BLYP predicts that Rb$_{2}$SeCl$_{4}$IBr in I4mm, #107 (remark: doubtful: the cell and its end members may not have kept one structure) has an enthalpy of mixing ΔH$_{mix}$ from the I4/mmm end members Rb$_{2}$SeCl$_{4}$Br$_{2}$ and Rb$_{2}$SeCl$_{4}$I$_{2}$ of 2.131 meV atom⁻¹.